compound & system & method & remark & E$_{bind}$ (($\mathrm{Mg_{Si}}$–$\mathrm{O_{N}}$)[-3] from $\mathrm{Mg_{Si}}$[-2] + $\mathrm{O_{N}}$[-1], energy cost of separating the pair) [eV] \\
\hline
beta-silicon nitride & $\mathrm{Mg_{Si}}$–$\mathrm{O_{N}}$ center & DFT-r2SCAN & the host may rearrange around Mg_Si–O_N(-3); the host may rearrange around O_N(-1) & -0.50 \\